AM05 run on cubic perovskite BaMoO₃, +1% biaxial strain in the (110) plane (remark: doubtful: the k-mesh, or the interpolation on it, may be too coarse) finished: density of states within about 0.2 eV of the Fermi level = 0.377 states/eV per atom
rSCAN run on AgW₃ (space group No. 166) finished: density of states within about 0.2 eV of the Fermi level = 0.546 states/eV per atom, mean Fermi velocity = 5.032 10⁵ m/s
r²SCAN run on In3PSb2 (space group I4/mmm), +0.8% uniaxial strain along [100] finished: density of states within about 0.2 eV of the Fermi level = 0.554 states/eV per atom, energy relative to the unstrained cell = 0.348 meV/atom, uniaxial stress, positive in tension = 0.500 GPa
optB88-vdW run on C₃Si₂Ta (space group No. 44), +3% biaxial strain in the (001) plane, other dimensions held finished: density of states within about 0.2 eV of the Fermi level = 0.227 states/eV per atom